Simulation summary

At the r2SCAN level, Bi6SeO12 (R-3, #148) shows an effective mass of the electron polaron of 3.2 m₀ and a hole effective mass including the polaron correction of 3.1 m₀.

According to r²SCAN + SOC, FeFrSe2 (C2/c, #15) has a MAE density of 0.028 MJ/m³ and an E_MAE of 0.023 meV per magnetic atom.

At the r2SCAN level, the Mössbauer hyperfine parameters of 197Au in Au3Y3Sb4 (I-43d, #220) shows an electric quadrupole splitting at the gold nucleus of 0.14 mm/s, an EFG V_zz (Au) of 1.32 ×10²¹ V/m² and an Au quadrupolar asymmetry parameter η_Q of 0.00.

At the r²SCAN + SOC level, PtCo2V2 (P4/mbm, #127) shows a MAE density of -0.29 MJ/m³ and an E_MAE of -0.055 meV per magnetic atom.

At the HSE06 + SOC level, hole transport in As2Te2Se (R-3m, #166) shows a highest power factor normalised by the relaxation time at 900 K of 110 ×10¹⁰ W/(m K² s).

At the r2SCAN level, Sr2Rh3PtGa4 (P-4m2) shows an EFG V_zz (Pt) of 25.5 ×10²¹ V/m² and a Pt quadrupolar asymmetry parameter η_Q of 0.00.

In the lab, ZnSiN2 (Pna21) shows a refractive index of 2.179 (film, at 676.4 nm, in the basal plane, TE min guided mode, assumed to be n_x) and a refractive index of 2.205 (film, at 676.4 nm, along c, TE max guided mode, assumed to be n_z). According to r2SCAN, wurtzite-derived zinc silicon nitride has a n_a of 2.169, an index of refraction for b-polarized light of 2.198 and a n_c of 2.209.

At the r²SCAN with HSE06 band edges level, a Mn substitutional on Zn (Mn(Zn)) in BeZnGe2N4 (I-4, #82) (in equilibrium with the phases into which the crystal would decompose) shows a defect formation energy ΔH_D,q (q = +3, E_F = E_V) of -1.23 eV, a defect formation energy ΔH_D,q (q = +2, E_F = E_V) of -1.03 eV, a defect formation energy ΔH_D,q (q = +1, E_F = E_V) of -0.50 eV and a defect formation energy ΔH_D,q (q = 0, E_F = E_V) of 0.72 eV.

At the r²SCAN with HSE06 band edges level, an O antisite on the S site (O(S)) in La3ONS2 (C2/m, #12) (site 4i at 0.21 0 0.16, in the growth that favours it most) shows a defect formation energy ΔH_D,q (q = 0, E_F = E_V) of 0.87 eV.

At the r²SCAN + SOC level, Ni3Co2La (Cmmm, #65) shows a MAE density of 0.098 MJ/m³, an E_MAE of 0.013 meV per magnetic atom, an anisotropy field B_a of 0.42 T, a magnetic hardness parameter of 0.59 and a theoretical limit of the magnetic energy product (BH)_max of 69 kJ/m³.

At the r²SCAN+U+rVV10 shifted to the HSE06 gap level, MnTlBr6 (C2/m, #12) shows an α_dir(589 nm) of 7.2 per μm.

According to r²SCAN with HSE06 band edges, a La substitutional on Ba (La(Ba)) in MgBa2B6O12 (R-3, #148) (in the growth that favours it most) has a formation energy ΔE_f with the Fermi level at the center of the bandgap of 0.29 eV.

According to GW (G0W0@r²SCAN), InZnAgSe3 (Cm, #8) has a computed E_g (direct) of 1.18 eV, a computed band gap with SOC of 1.16 eV and a computed direct gap E_g,dir with spin-orbit coupling included of 1.16 eV.

According to r²SCAN+rVV10 with HSE06 band edges, bismuth selenide monolayer/osmium(10-10) (remark: the sheet didn't stay whole; this method failed a lab check: a barrier's change between two contacts, against spectra) has a Schottky barrier to the conduction band of -0.483 eV.

At the r²SCAN with HSE06 band edges level, a Ca interstitial (Ca(i)) in weberite calcium pyroantimonate (in the growth that favours it most) (remark: further charges may be stable) shows a formation energy ΔE_f with the Fermi level at the center of the bandgap of 1.76 eV.

At the r2SCAN level, Ba on Hf's site next to C on O's site in monoclinic HfO2 (P21/c) (remark: Ba_Hf–C_O(-2) is lower with its parts further apart) shows a (2-/4-) charge transition level above the VBM of 3.71 eV.

According to r²SCAN+rVV10, AuNa3Te2 (R-3c, #167) has an EFG V_zz (Au) of -50.6 ×10²¹ V/m² and an Au quadrupolar asymmetry parameter η_Q of 0.00.

At the r²SCAN+rVV10 level, Se2S (P1, #1) (at 300 K) shows a wavenumber below which vibrational modes carry 50% of the heat current of 30 cm⁻¹ and a wavenumber below which vibrational modes carry 90% of the heat current of 122 cm⁻¹.

At the r²SCAN + SOC level, CoCrSrP2 (I-4m2, #119) shows a MAE density of 0.10 MJ/m³ and an E_MAE of 0.028 meV per magnetic atom.

According to r²SCAN with HSE06 band edges, a Ca antisite on the Bi site (Ca(Bi)) in calcium bismuth tantalate (Cmc21, #36) has a (3+/2+) charge transition level above the VBM of 0.89 eV and a (3+/2+) charge transition level below the CBM of 3.36 eV.

According to r²SCAN+rVV10, the Mössbauer hyperfine parameters of 189Os in osmium tetraoxide (I-42m, #121) has a Mössbauer quadrupole coupling of osmium of 1.02 mm/s, an EFG V_zz (Os) of 1.44 ×10²¹ V/m² and an Os quadrupolar asymmetry parameter η_Q of 0.00.

According to r²SCAN + SOC, PdRh9Mn2 (P4/mmm, #123) has an orbital moment of Mn for c-axis magnetisation of 0.023 Bohr magnetons, an orbital moment of Pd for c-axis magnetisation of 0.015 Bohr magnetons, a m_L(Mn) with spins along the a direction of 0.029 Bohr magnetons and a m_L(Pd) with spins along the a direction of 0.022 Bohr magnetons.

At the r2SCAN level, the Mössbauer hyperfine parameters of 197Au in lithium tetrachloroaurate(III) (C2/c, #15) shows an electric quadrupole splitting at the gold nucleus of 0.17 mm/s, an EFG V_zz (Au) of 1.55 ×10²¹ V/m² and an Au quadrupolar asymmetry parameter η_Q of 0.46.

At the HSE06 + SOC level, hole transport in zinc monoxide (P63mc, #186) shows a highest power factor normalised by the relaxation time at room temperature of 12 ×10¹⁰ W/(m K² s), a highest power factor normalised by the relaxation time at 600 K of 33 ×10¹⁰ W/(m K² s) and a highest power factor normalised by the relaxation time at 900 K of 53 ×10¹⁰ W/(m K² s).